Computed values

Formula; Symmetry; System; Theory; Remark; Result
AuBi4Pd5; Immm; +1.5% shear strain between [010] and [001]; r2SCAN; -; "D(E) averaged from about 0.2 eV below to about 0.2 eV above EF 0.445 states/eV per atom; E_strained − E_unstrained 0.219 meV atom⁻¹; shearing stress (τ) 0.218 GPa"
La5P4Sb; C2/m; +0.5% biaxial strain in the (001) plane; r2SCAN; -; D(E) averaged from about 0.2 eV below to about 0.2 eV above EF 0.090 states/eV per atom
AlBPSb; Pm; -3% biaxial strain in the (001) plane, other dimensions held; PBEsol; doubtful: the k-mesh, or the interpolation on it, may be too coarse; D(E) averaged from about 0.2 eV below to about 0.2 eV above EF 0.194 states/eV per atom
CoIrSc6; I4/mmm; -; r2SCAN; -; "D(E) averaged from about 0.2 eV below to about 0.2 eV above EF 1.165 states/eV per atom; degree of spin polarisation around EF -4.76 %; highest spin magnetic moment among all atomic sites 1.423 μB"
CoO3Sn; R-3; -; PBEsol; -; "D(E) averaged from about 0.2 eV below to about 0.2 eV above EF 0.753 states/eV per atom; degree of spin polarisation around EF -99.31 %; highest spin magnetic moment among all atomic sites 2.572 μB"
NbSn2S6; C2/m; -3% uniaxial strain along [001]; HSE06+D3(BJ); -; D(E) averaged from about 0.2 eV below to about 0.2 eV above EF 0.120 states/eV per atom
AsLi2Ni3; R-3m; -; HSE06; -; D(E) averaged from about 0.2 eV below to about 0.2 eV above EF 0.272 states/eV per atom
CInMnTi; P6_3mc; -; MVS; -; "D(E) averaged from about 0.2 eV below to about 0.2 eV above EF 0.356 states/eV per atom; degree of spin polarisation around EF -10.95 %; highest spin magnetic moment among all atomic sites 3.530 μB"
Hg2SeTe; Pmmn; -; r2SCAN; -; D(E) averaged from about 0.2 eV below to about 0.2 eV above EF 0.520 states/eV per atom
InRu4Zr5; P4/mmm; +2.4% uniaxial strain along [100]; mBEEF; doubtful; D(E) averaged from about 0.2 eV below to about 0.2 eV above EF 0.317 states/eV per atom
AgMgPdZr; F-43m; on the lattice of MgZrPdZn; WC; -; "D(E) averaged from about 0.2 eV below to about 0.2 eV above EF 0.742 states/eV per atom; average Fermi velocity 4.093 10⁵ m/s"
Au2Ca2Cd3; C2/m; -; optB86b-vdW; -; D(E) averaged from about 0.2 eV below to about 0.2 eV above EF 0.427 states/eV per atom
Ag6InSb; I4/mmm; -; PBEsol; -; "D(E) averaged from about 0.2 eV below to about 0.2 eV above EF 0.254 states/eV per atom; Hill shear modulus 21.51 GPa; polycrystalline Young's modulus (Hill) 60.04 GPa; second-order elastic constant C11 143.9 GPa; second-order elastic constant C12 56.72 GPa; second-order elastic constant C13 81.03 GPa"
Al5Pt3; Cmmm; on the lattice of Pt3Cu5; OFR2; -; D(E) averaged from about 0.2 eV below to about 0.2 eV above EF 0.223 states/eV per atom
CoHf4Zr; P4/mmm; -; PBEsol; -; D(E) averaged from about 0.2 eV below to about 0.2 eV above EF 1.052 states/eV per atom
CdTa2; I4/mmm; -; AM05; -; "D(E) averaged from about 0.2 eV below to about 0.2 eV above EF 1.106 states/eV per atom; average Fermi velocity 3.162 10⁵ m/s"
CrNi3Pt4; I4/mmm; -; HSE06; -; "D(E) averaged from about 0.2 eV below to about 0.2 eV above EF 0.394 states/eV per atom; degree of spin polarisation around EF -43.55 %; highest spin magnetic moment among all atomic sites 3.005 μB"
Ga7Pt2Sc; I4/mmm; +2.4% biaxial strain in the (110) plane; TM; -; D(E) averaged from about 0.2 eV below to about 0.2 eV above EF 0.277 states/eV per atom
CuPdTi2; Pm; -; r2SCAN; -; "D(E) averaged from about 0.2 eV below to about 0.2 eV above EF 0.858 states/eV per atom; average Fermi velocity 2.916 10⁵ m/s"
BaSrLiRuO6; F-43m; -; r2SCAN; -; D(E) averaged from about 0.2 eV below to about 0.2 eV above EF 0.567 states/eV per atom
Nb2CrRh; P4/mmm; -; LDA (VWN); -; "D(E) averaged from about 0.2 eV below to about 0.2 eV above EF 0.782 states/eV per atom; average Fermi velocity 3.600 10⁵ m/s"
A15 AuV3; Pm-3n; +0.5% uniaxial strain along [001]; HSE06; -; D(E) averaged from about 0.2 eV below to about 0.2 eV above EF 0.592 states/eV per atom
Ni3P2; P-4m2; +1% uniaxial strain along [100]; LDA; -; D(E) averaged from about 0.2 eV below to about 0.2 eV above EF 0.741 states/eV per atom
TaCu; P21/m; on the lattice of TaRh; AM05; -; "D(E) averaged from about 0.2 eV below to about 0.2 eV above EF 0.888 states/eV per atom; average Fermi velocity 3.534 10⁵ m/s"